First-principles data

the reaction Cu(acac)2(g) + [Al(N(CH3)2)3]2(g) → Cu(s) + 2 Al(N(CH3)2)2(acac)(g) + 2 CH3NCH2(g) + H2(g), acac: acetylacetonate
functional: optB88-vdW//rev-vdW-DF2
remark: this method missed its lab check, putting depositions too far uphill
reaction energy from total electronic energies: 0.01 eV
Gibbs free energy change at 200 °C for gaseous reactants and products each at 1 bar: -2.77 eV
Gibbs free energy change at 300 °C for gaseous reactants and products each at 1 bar: -3.26 eV
Gibbs free energy change at 400 °C for gaseous reactants and products each at 1 bar: -3.75 eV

the reaction 5 Ti(CH3)Cl3(g) + 7 Si3H8(g) → Ti5Si3(s) + 3 SiH3CH3(g) + 15 SiH3Cl(g) + 2 CH4(g)
functional: RPBE//rev-vdW-DF2
remark: this method missed its lab check, putting depositions too far uphill
reaction energy from total electronic energies: -2.61 eV
Gibbs free energy change at 200 °C for gaseous reactants and products each at 1 bar: -5.79 eV
Gibbs free energy change at 300 °C for gaseous reactants and products each at 1 bar: -6.45 eV
Gibbs free energy change at 400 °C for gaseous reactants and products each at 1 bar: -7.09 eV

the reaction Rh(EtCp)(CO)2(g) + 0.1786 CH3CH2OH(g) → Rh(s) + 5/7 cyclo[C(CHCH3)CHCHCHCH](g) + 2.179 CH2CO(g)
functional: r2SCAN+rVV10//rev-vdW-DF2
remark: this method missed its lab check, putting depositions too far uphill
reaction energy from total electronic energies: 3.00 eV
Gibbs free energy change at 200 °C for gaseous reactants and products each at 1 bar: 1.42 eV
Gibbs free energy change at 300 °C for gaseous reactants and products each at 1 bar: 1.14 eV
Gibbs free energy change at 400 °C for gaseous reactants and products each at 1 bar: 0.86 eV

reaction Ir(MeCp)(chd)(g) + 41/3 O2(g) → Ir(s) + 12 CO2(g) + 25/6 H2(g) + 10/3 H2O(g), chd: 1,3-cyclohexadiene
functional: RPBE//rev-vdW-DF2
remark: this method missed its lab check, putting depositions too far uphill
reaction energy from total electronic energies: -55.32 eV
Gibbs free energy change at 200 °C for gaseous reactants and products each at 1 bar: -58.37 eV
Gibbs free energy change at 300 °C for gaseous reactants and products each at 1 bar: -58.93 eV
Gibbs free energy change at 400 °C for gaseous reactants and products each at 1 bar: -59.50 eV

overall reaction 2 RuH2(PF3)4(g) + 3 SiCl4(g) + 4 H2(g) ⟶ Ru2Si3(s) + 8 PF3(g) + 12 HCl(g)
functional: optB88-vdW//rev-vdW-DF2
remark: this method missed its lab check, putting depositions too far uphill
reaction energy from total electronic energies: 10.87 eV
Gibbs free energy change at 200 °C for gaseous reactants and products each at 1 bar: 2.12 eV
Gibbs free energy change at 300 °C for gaseous reactants and products each at 1 bar: 0.42 eV
Gibbs free energy change at 400 °C for gaseous reactants and products each at 1 bar: -1.26 eV

reaction 7/11 ZrSi2(s) + SiH3N(CH3)2(g) → 1/11 Si3N4(s) + 2 SiC(s) + 7/11 ZrN(s) + 9/2 H2(g)
functional: r2SCAN+rVV10//rev-vdW-DF2
remark: not checked against measurements
reaction energy from total electronic energies: -2.11 eV
Gibbs free energy change at 200 °C for gaseous reactants and products each at 1 bar: -4.39 eV
Gibbs free energy change at 300 °C for gaseous reactants and products each at 1 bar: -4.72 eV
Gibbs free energy change at 400 °C for gaseous reactants and products each at 1 bar: -5.06 eV

the reaction HfBr4(g) + 3 SiH3CH3(g) → HfSi(s) + 2 SiBr2(g) + 3 H2(g) + 3 CH4(g)
functional: RPBE//rev-vdW-DF2
remark: this method missed its lab check, putting depositions too far uphill
reaction energy from total electronic energies: 2.70 eV
Gibbs free energy change at 200 °C for gaseous reactants and products each at 1 bar: 0.47 eV
Gibbs free energy change at 300 °C for gaseous reactants and products each at 1 bar: 0.02 eV
Gibbs free energy change at 400 °C for gaseous reactants and products each at 1 bar: -0.44 eV

the reaction 4 TiCpCl3(g) + 30 H2(g) → Ti(s) + 3 TiCl4(g) + 20 CH4(g)
functional: r2SCAN+rVV10//rev-vdW-DF2
remark: this method missed its lab check, putting depositions too far uphill
reaction energy from total electronic energies: -21.41 eV
Gibbs free energy change at 200 °C for gaseous reactants and products each at 1 bar: -11.76 eV
Gibbs free energy change at 300 °C for gaseous reactants and products each at 1 bar: -10.68 eV
Gibbs free energy change at 400 °C for gaseous reactants and products each at 1 bar: -9.49 eV

the reaction 1/2 [ScI3]2(g) + 4 SiHCl3(g) → ScSi(s) + 3 SiCl3I(g) + 1/2 H2(g) + 3 HCl(g)
functional: RPBE//rev-vdW-DF2
remark: this method missed its lab check, putting depositions too far uphill
reaction energy from total electronic energies: 3.93 eV
Gibbs free energy change at 200 °C for gaseous reactants and products each at 1 bar: 2.76 eV
Gibbs free energy change at 300 °C for gaseous reactants and products each at 1 bar: 2.54 eV
Gibbs free energy change at 400 °C for gaseous reactants and products each at 1 bar: 2.31 eV

reaction 2 WOCl4(g) + 3 HCHO(g) → W(s) + WO2Cl2(g) + 3 CO(g) + 6 HCl(g)
functional: rev-vdW-DF2
remark: this method missed its lab check, putting depositions too far uphill
reaction energy from total electronic energies: 3.12 eV
Gibbs free energy change at 200 °C for gaseous reactants and products each at 1 bar: -0.69 eV
Gibbs free energy change at 300 °C for gaseous reactants and products each at 1 bar: -1.38 eV
Gibbs free energy change at 400 °C for gaseous reactants and products each at 1 bar: -2.06 eV

the reaction Ni(Me-amd)2(g) + Al(C2H5)3(g) → Ni(s) + Al(Me-amd)(C2H5)2(g) + CH3NC(CH3)NCH2(g) + C2H6(g), Me-amd: N,N'-dimethylacetamidinate
functional: RPBE//rev-vdW-DF2
remark: this method missed its lab check, putting depositions too far uphill
reaction energy from total electronic energies: -1.88 eV
Gibbs free energy change at 200 °C for gaseous reactants and products each at 1 bar: -2.54 eV
Gibbs free energy change at 300 °C for gaseous reactants and products each at 1 bar: -2.67 eV
Gibbs free energy change at 400 °C for gaseous reactants and products each at 1 bar: -2.80 eV

reaction 2 Co(acac)2(g) + 7 Si2Cl6(g) → Co2Si(s) + 13 SiCl2(g) + 6 C2H2(g) + 8 CO(g) + 16 HCl(g), acac: acetylacetonate
functional: r2SCAN+rVV10//rev-vdW-DF2
remark: this method missed its lab check, putting depositions too far uphill
reaction energy from total electronic energies: 63.59 eV
Gibbs free energy change at 200 °C for gaseous reactants and products each at 1 bar: 34.42 eV
Gibbs free energy change at 300 °C for gaseous reactants and products each at 1 bar: 29.11 eV
Gibbs free energy change at 400 °C for gaseous reactants and products each at 1 bar: 23.82 eV

the reaction 60/13 ZrAl3(s) + [Al(N(CH3)2)3]2(g) → 32/13 Al4C3(s) + 6 AlN(s) + 60/13 ZrC(s) + 18 H2(g)
functional: r2SCAN+rVV10//rev-vdW-DF2
remark: this method missed its lab check, putting depositions too far uphill
reaction energy from total electronic energies: -13.19 eV
Gibbs free energy change at 200 °C for gaseous reactants and products each at 1 bar: -26.04 eV
Gibbs free energy change at 300 °C for gaseous reactants and products each at 1 bar: -27.84 eV
Gibbs free energy change at 400 °C for gaseous reactants and products each at 1 bar: -29.70 eV

reaction 2 Ni(iPr-dad)2(g) + 5 Al(CH3)2Cl(g) → Ni2Al3(s) + 3/2 AlCl3(g) + 1/2 AlCl(g) + 17 C2H2(g) + 8 HCN(g) + 26 H2(g), iPr-dad: 1,4-diisopropyl-1,4-diazabutadiene
functional: r2SCAN+rVV10//rev-vdW-DF2
remark: this method missed its lab check, putting depositions too far uphill
reaction energy from total electronic energies: 67.82 eV
Gibbs free energy change at 200 °C for gaseous reactants and products each at 1 bar: 30.07 eV
Gibbs free energy change at 300 °C for gaseous reactants and products each at 1 bar: 23.70 eV
Gibbs free energy change at 400 °C for gaseous reactants and products each at 1 bar: 17.27 eV

reaction TiCpCl3(g) + 3 SiH4(g) → TiSi2(s) + CpH(g) + SiCl2(g) + 5 H2(g) + HCl(g)
functional: RPBE//rev-vdW-DF2
remark: this method missed its lab check, putting depositions too far uphill
reaction energy from total electronic energies: 2.76 eV
Gibbs free energy change at 200 °C for gaseous reactants and products each at 1 bar: 0.30 eV
Gibbs free energy change at 300 °C for gaseous reactants and products each at 1 bar: -0.17 eV
Gibbs free energy change at 400 °C for gaseous reactants and products each at 1 bar: -0.65 eV

reaction 13/3 Al(CH3CH(CH2)CH3)3(g) + [RuCl2(CO)3]2(g) → Ru2Al3(s) + 4/3 AlCl3(g) + 13 CH3C(CH2)CH3(g) + 6 CO(g) + 13/2 H2(g)
functional: RPBE//rev-vdW-DF2
remark: this method missed its lab check, putting depositions too far uphill
reaction energy from total electronic energies: 4.02 eV
Gibbs free energy change at 200 °C for gaseous reactants and products each at 1 bar: -13.30 eV
Gibbs free energy change at 300 °C for gaseous reactants and products each at 1 bar: -16.43 eV
Gibbs free energy change at 400 °C for gaseous reactants and products each at 1 bar: -19.54 eV